Computed values

formula & space group & system & functional & electron affinity [eV] & experiment \\
\hline
w-boron nitride & P6$_3$mc & (21$\bar{3}$0) surface plane, top layer BN, then BN, from the bulk band edges & DFT-r2SCAN & 0.9 & BN (cubic, F-43m): electron affinity -0.3 eV \\
Cu2CdSiTe2Se2 & Fmm2 & (111) surface, ending in half a plane of Cd over Se, from the bulk band edges & DFT-HSE06 & 4.3 & - \\